Calculated properties

Formula & Symmetry & Theory & K$_{0}$ [GPa] & experiment \\
\hline
GeS$_{2}$-II & - & PBEsol & 21 & GeS2 (amorphous): bulk modulus 13.5 GPa \\
ordered CuIn$_{0.5}$Al$_{0.5}$S$_{2}$ & I-4 & r²SCAN & 78 & - \\
ordered Zr$_{0.75}$Ti$_{0.25}$N & R-3m & r²SCAN & 266 & - \\
CaGaN & P4/nmm & r²SCAN & 84 & - \\
Sr$_{3}$FeTiO$_{7}$ & Aea2 & r2SCAN+U & 143 & - \\
Sr4CdO5 & I4/m & r²SCAN & 100 & - \\
V3Si2O8 & P21/c & r2SCAN+U+rVV10 & 137 & - \\
BaAu2O4 & I41/a & r2SCAN+U & 104 & - \\